Calculated properties

compound  space group  case  method  result
Ga5Al2As2Sb5  P1  neutral Ga vacancy (site 2 of 5), 28-atom cell  DFT-r2SCAN  mean outward shift of the defect site's first shell of neighbours -0.274 Å; largest shift of a host atom 0.693 Å
TiFeCoSn  F4̄3m, no. 216  neutral antisite iron on the titanium sublattice (Fe_Ti), 32-atom simulation cell  DFT-PBEsol  mean outward shift of the defect site's first shell of neighbours -0.011 Å; largest shift of a host atom 0.029 Å
PtCuZn₃Sn₂  P6₃/mmc, no. 194  neutral tin vacancy defect (Vac_Sn), 42-atom simulation cell  DFT-r2SCAN  mean outward shift of the defect site's first shell of neighbours -0.200 Å; largest shift of a host atom 0.647 Å
Fe₅Co₂Ni  I4/mmm, no. 139  neutral cobalt vacancy defect (Vac_Co), 32-atom simulation cell  DFT-PBEsol  mean outward shift of the defect site's first shell of neighbours -0.087 Å; largest shift of a host atom 0.087 Å
Co₅Se₈  I4̄m2, no. 119  neutral antisite selenium on the cobalt sublattice (Se_Co) (4-fold site), 26-atom simulation cell  DFT-r2SCAN  mean outward shift of the defect site's first shell of neighbours 0.293 Å; largest shift of a host atom 0.296 Å
Mo₂Ru₃Co₃  Amm2, no. 38  neutral antisite molybdenum on the cobalt sublattice (Mo_Co) (site 2 of 2), 32-atom simulation cell  DFT-r2SCAN  mean outward shift of the defect site's first shell of neighbours 0.045 Å; largest shift of a host atom 0.062 Å
ZrSnPtS₆  Cm, no. 8  neutral tin vacancy defect (Vac_Sn), 36-atom simulation cell  r²SCAN+rVV10  mean outward shift of the defect site's first shell of neighbours -0.379 Å; largest shift of a host atom 2.007 Å
Mg3Y3PdCuGa  P3  neutral Ga-on-Mg antisite, 27-atom cell  DFT-r2SCAN  mean outward shift of the defect site's first shell of neighbours -0.050 Å; largest shift of a host atom 0.120 Å
Mg₆VZnO₈  P4/mmm, no. 123  neutral magnesium vacancy defect (Va_Mg) (site 3 of 3), 32-atom simulation cell  DFT-HSE06  mean outward shift of the defect site's first shell of neighbours 0.111 Å; largest shift of a host atom 0.187 Å
Hf2MoGa5  I4/mmm  neutral Ga-on-Hf antisite, 32-atom cell  DFT-r2SCAN  mean outward shift of the defect site's first shell of neighbours -0.040 Å; largest shift of a host atom 0.260 Å
CaCo3B2  P6/mmm  neutral Co vacancy, 36-atom cell  DFT-r2SCAN  mean outward shift of the defect site's first shell of neighbours -0.082 Å; largest shift of a host atom 0.110 Å
InGa3P3Sb  Pm  neutral Ga-on-In antisite, 32-atom cell  DFT-r2SCAN  mean outward shift of the defect site's first shell of neighbours -0.134 Å; largest shift of a host atom 0.146 Å
HfTi₇N₄  Imm2, no. 44  neutral nitrogen vacancy defect (Vac_N) (site 3 of 3), 36-atom simulation cell  DFT-r2SCAN  mean outward shift of the defect site's first shell of neighbours 0.029 Å; largest shift of a host atom 0.076 Å
CoAl₂  P4/mmm, no. 123  neutral cobalt vacancy defect (Vac_Co), 24-atom simulation cell  DFT-r2SCAN  mean outward shift of the defect site's first shell of neighbours -0.003 Å; largest shift of a host atom 0.042 Å
Ag₁₂Zn₃Al  P4/mmm, no. 123  neutral silver vacancy defect (Vac_Ag) (site 5 of 5), 32-atom simulation cell  DFT-r2SCAN  mean outward shift of the defect site's first shell of neighbours -0.053 Å; largest shift of a host atom 0.160 Å
LaY₂Cu₂Al₇  C2/m, no. 12  neutral antisite lanthanum on the yttrium sublattice (La_Y), 36-atom simulation cell  DFT-r2SCAN  mean outward shift of the defect site's first shell of neighbours 0.024 Å; largest shift of a host atom 0.035 Å
Hf₃TiIr₁₂  P4/mmm, no. 123  neutral iridium vacancy defect (Vac_Ir) (site 1 of 5), 32-atom simulation cell  DFT-r2SCAN  mean outward shift of the defect site's first shell of neighbours -0.018 Å; largest shift of a host atom 0.037 Å
Sc₃Pt₄In  R3̄m, no. 166  neutral indium vacancy defect (Vac_In), 32-atom simulation cell  DFT-r2SCAN  mean outward shift of the defect site's first shell of neighbours -0.002 Å; largest shift of a host atom 0.092 Å
2H-AgNiO₂  P6₃/mmc, no. 194  neutral nickel vacancy defect (Vac_Ni), 32-atom simulation cell  DFT-r2SCAN  mean outward shift of the defect site's first shell of neighbours 0.099 Å
Hf3InN  Cmcm  neutral In vacancy, 30-atom cell  DFT-r2SCAN  mean outward shift of the defect site's first shell of neighbours -0.040 Å; largest shift of a host atom 0.091 Å
Ba₂NiAuAs₂  P6̄m2, no. 187  neutral nickel vacancy defect (Vac_Ni), 24-atom simulation cell  DFT-r2SCAN  mean outward shift of the defect site's first shell of neighbours 0.242 Å; largest shift of a host atom 0.242 Å
Ga3AlPAs3  Pmm2  neutral Ga-on-P antisite, 32-atom cell  DFT-r2SCAN  mean outward shift of the defect site's first shell of neighbours 0.065 Å; largest shift of a host atom 0.152 Å
U2O2Te  I4/mmm  neutral U vacancy, 25-atom cell  DFT-PBEsol  mean outward shift of the defect site's first shell of neighbours 0.157 Å; largest shift of a host atom 0.158 Å
Pt5Cu3  P1  neutral Pt-on-Cu antisite (site 1 of 3), 24-atom cell  DFT-r2SCAN  mean outward shift of the defect site's first shell of neighbours 0.028 Å; largest shift of a host atom 0.061 Å
Ta₂CrFe  Fm3̄m, no. 225  neutral tantalum vacancy defect (Vac_Ta), 32-atom simulation cell  DFT-PBEsol  mean outward shift of the defect site's first shell of neighbours 0.029 Å; largest shift of a host atom 0.076 Å
W₂Mo₂Se₅Te₃  Pm, no. 6  neutral antisite selenium on the tellurium sublattice (Se_Te) (site 1 of 3), 24-atom simulation cell  r²SCAN+rVV10  mean outward shift of the defect site's first shell of neighbours -0.040 Å; largest shift of a host atom 0.051 Å
NbWS₄  R3m, no. 160  neutral antisite tungsten on the niobium sublattice (W_Nb) (site 2 of 2), 36-atom simulation cell  r²SCAN+D3(BJ)  mean outward shift of the defect site's first shell of neighbours -0.046 Å; largest shift of a host atom 0.049 Å
Co3Sn2  R-3m  neutral Sn vacancy (6-fold site), 30-atom cell  DFT-r2SCAN  mean outward shift of the defect site's first shell of neighbours 0.051 Å; largest shift of a host atom 0.267 Å
InAlPSb  R3m  neutral P vacancy (next to 3 Al and 1 In), 32-atom cell  DFT-r2SCAN  mean outward shift of the defect site's first shell of neighbours -0.473 Å; largest shift of a host atom 2.245 Å
Fe₄Co₅Ni₇  P2/m, no. 10  neutral iron vacancy defect (Vac_Fe) (site 3 of 4), 32-atom simulation cell  DFT-r2SCAN  mean outward shift of the defect site's first shell of neighbours -0.039 Å; largest shift of a host atom 0.078 Å
Ta₂MoN₃  P6̄2m, no. 189  neutral molybdenum vacancy defect (Vac_Mo), 36-atom simulation cell  DFT-r2SCAN  mean outward shift of the defect site's first shell of neighbours 0.050 Å; largest shift of a host atom 0.136 Å
Ni₅Ga₂Sb  I4/mmm, no. 139  neutral antimony vacancy defect (Vac_Sb), 32-atom simulation cell  DFT-r2SCAN  mean outward shift of the defect site's first shell of neighbours -0.046 Å; largest shift of a host atom 0.064 Å